DFT results

According to GGA-PBEsol, monoclinic Na2MgGeO4 (space group C2/m) (biaxially strained by -1.5% in the (001) plane) has an energy difference ΔE with respect to the unstrained lattice of 4.099 meV per atom and an average in-plane stress (tensile positive) of -4.166 GPa. According to GGA-PBE, monoclinic Sc4InB2N7 (space group Cm) (biaxially strained by +0.5% in the (001) plane) has a unit-cell edge length a of 13.52 angstrom, a b of 3.032 angstrom, a lattice parameter c of 8.365 angstrom, a volumetric mass density of 4.127 g/cm^3, a mean nearest-neighbor separation of 1.871 angstrom and a shortest B nearest-neighbour distance of 1.379 angstrom. At the GGA-PBEsol level, trigonal FeCoPd (space group P3m1) (+1% axial strain in the [0001] direction) shows a density of states within about 0.2 eV of the Fermi energy of 1.206 states/eV per atom, an average Fermi velocity of 2.437 10⁵ m/s, an electron spin polarization in an energy window around E_F of -71.69 %, a largest atomic spin magnetic moment of 2.688 μB, an energy difference ΔE with respect to the unstrained lattice of 0.828 meV per atom and a stress along the uniaxial loading direction (positive for tension) of 2.060 GPa. At the DFT-LDA level, cubic Y2CdSe4 (space group Fd-3m) (under an applied pressure of 1.5 GPa) shows a computed lowest direct band-gap energy E_dir of 0.357 eV. At the r²SCAN level, rhombohedral CoNi4Si10 (space group R-3m) (-0.75% axial strain in the [0001] direction) shows a mean atomic volume of 13 A^3/atom. According to PET-OMat-S (machine-learned potential), tetragonal FeCoB2 (space group I-4m2) has an E_form of -0.4 eV/atom. According to MS2, trigonal ordered Ga0.5Al0.5N (space group P3m1) (+2% strain along the [0001] axis, no transverse cell relaxation) has a hole eff. mass (directional harmonic avg.) of 0.559 m_e, an energy difference ΔE with respect to the unstrained lattice of 5.147 meV per atom and a stress along the uniaxial loading direction (positive for tension) of 7.572 GPa. At the GGA-PBE level, tetragonal LaYCr2O6 (space group P4/mmm) (at the lattice parameters of LaYTi2O6) shows a largest atomic spin magnetic moment of 2.664 μB.